DFT results

| crystal | case | functional | remark | result |
|---|---|---|---|---|
| gaseous Ru(CO)4(SMe2) | name: tetracarbonyl(dimethyl sulfide)ruthenium | PBE0-D3(BJ)//ωB97X-D3(BJ) | not checked against measurements | ionization energy without geometry relaxation 7.74 eV; adiabatic IP 6.79 eV; electron affinity (adiabatic, anion in loosely held pieces) 1.04 eV; VDE (anion optimizes to a loose complex of fragments) 3.04 eV |
| gaseous AlMe2(CF3) | name: dimethyl(trifluoromethyl)aluminium | CCSD(T)//ωB97X-D3(BJ) | - | ionization energy without geometry relaxation 10.79 eV; adiabatic IP 9.54 eV |
| gaseous Mg(NH2)(OtBu) | name: amido(tert-butoxo)magnesium | ωB97M-V//ωB97X-D3(BJ) | not checked against measurements | ionization energy without geometry relaxation 8.88 eV; IP_ad (cation rearranges during geometry optimization) 8.61 eV; electron affinity E(optimized neutral) − E(optimized anion) 0.18 eV; vertical photodetachment energy of the anion 0.93 eV |
| gaseous pyrazole | - | ωB97M-V//ωB97X-D3(BJ) | - | ionization energy without geometry relaxation 9.47 eV; adiabatic IP 9.16 eV |
| gaseous MoCl4(NCMe) | name: (acetonitrile)tetrachloromolybdenum | B2GP-PLYP-D3(BJ)//ωB97X-D3(BJ) | not checked against measurements | ionization energy without geometry relaxation 7.94 eV; adiabatic IP 7.87 eV; vertical EA 1.54 eV; electron affinity E(optimized neutral) − E(optimized anion) 2.33 eV; vertical photodetachment energy of the anion 3.01 eV |
| gaseous CF2ICF2I | name: tetrafluoro-1,2-diiodoethane | B2GP-PLYP-D3(BJ)//ωB97X-D3(BJ) | - | ionization energy without geometry relaxation 10.04 eV |
| gaseous isoprene | name: 2-methyl-1,3-butadiene | CCSD(T)//ωB97X-D3(BJ) | - | ionization energy without geometry relaxation 9.06 eV; adiabatic IP 8.82 eV |
| gaseous MoH2 | name: molybdenum dihydride | CCSD(T)//ωB97X-D3(BJ) | not checked against measurements | ionization energy without geometry relaxation 8.27 eV; IP_ad (cation rearranges during geometry optimization) 7.01 eV; vertical EA 0.44 eV; electron affinity E(optimized neutral) − E(optimized anion) 1.07 eV; vertical photodetachment energy of the anion 2.19 eV |
| gaseous GaMe(NMe2)2 | name: bis(dimethylamido)(methyl)gallium | PBE0-D3(BJ)//ωB97X-D3(BJ) | - | ionization energy without geometry relaxation 7.21 eV |
| gaseous SbHCl | name: chlorohydridoantimony | r²SCAN-D4//ωB97X-D3(BJ) | not checked against measurements | ionization energy without geometry relaxation 8.61 eV; adiabatic IP 8.57 eV; vertical EA 1.40 eV; electron affinity E(optimized neutral) − E(optimized anion) 1.54 eV; vertical photodetachment energy of the anion 1.59 eV |
| gaseous GeH2(thf) | name: dihydrido(tetrahydrofuran)germanium | PBE0-D3(BJ)//ωB97X-D3(BJ) | not checked against measurements | ionization energy without geometry relaxation 7.78 eV; adiabatic IP 6.97 eV; electron affinity (adiabatic, anion in loosely held pieces) 0.70 eV; VDE (anion optimizes to a loose complex of fragments) 1.41 eV |
| gaseous ZrCp2Cl2 | name: dichlorobis(cyclopentadienyl)zirconium | PBE0-D3(BJ)//ωB97X-D3(BJ) | not checked against measurements | ionization energy without geometry relaxation 8.43 eV; adiabatic IP 8.19 eV; vertical EA 0.48 eV; electron affinity E(optimized neutral) − E(optimized anion) 0.92 eV; vertical photodetachment energy of the anion 1.16 eV |